Simulation summary

## fluorine incorporated in place of oxygen in the amorphous InGaZnO4 network, first shell of the O site before the defect is introduced: Ga at 1.89 Å, Zn at 2.02 Å, In at 2.18 Å
DD-PBE0 results
remark: a learned potential made the glass; not checked against measurements; one site in one model
energy of the oxygen vacancy filling reaction with half a molecule of F2 (defect charge 0 unfilled and +1 filled, Fermi level at the conduction band minimum, negative if favoured): -4.81 eV
energy of the oxygen vacancy filling reaction with half a molecule of F2 (defect charge +2 unfilled and +1 filled, Fermi level at the conduction band minimum, negative if favoured): -5.38 eV